Simulation summary

Task: estimate the HSE06+SOC result for the Si1−xGex (x = 0.90625)–GaAs0.75P0.125Sb0.125 heterointerface on Ge(110) (remark: this method failed a lab check: barrier for electrons).
Answer: E_c(GaAs0.75P0.125Sb0.125) - E_c(Si0.09375Ge0.90625) 0.070 eV